beryllium [P63/mmc], under 8 GPa pressure
functional: PET-OMAD-S (machine-learned potential)
remark: without LO-TO splitting
ω_max(Γ): 757 cm^-1

ordered Zn0.5Hg0.5Br2, free-standing 2D crystal, in-plane εxx = εyy = +3.6%
functional: PBEsol
frequency of the lowest Γ-point optical mode (negative values denote imaginary frequencies): 35.73 cm^-1

tin(II) bromide, free-standing 2D crystal
functional: PBEsol
frequency of the lowest Γ-point optical mode (negative values denote imaginary frequencies): 64.30 cm^-1

Li2TiWO6 [R3]
functional: mBJ
calculated lowest direct bandgap: 3.943 eV

Cd3SSeTe [P3m1]
functional: PBEsol
ΔEf: -0.5 eV/atom

InAg3O2 [Cmme]
functional: PBEsol
ΔEf: -0.2 eV/atom

PtRuNi2Si4 [Pm]
functional: r2SCAN
atomic volume: 13 Å3/atom

ScRh6C2S2 [Pm], under biaxial strain of +2% in the (100) plane
functional: TPSS
density of states within about 0.4 eV of the Fermi energy: 0.556 states/eV per atom